Simulation summary

compound, case, theory, remark, segregation energy from a substitutional site in bulk Ir (negative if bound) [eV]
F segregated at the Σ5 (210)[001] symmetric tilt grain boundary in fcc Ir, "substituting on the most compressed Ir site, one solute atom per 0.83 nm²", r2SCAN meta-GGA, this method missed its lab check, -0.51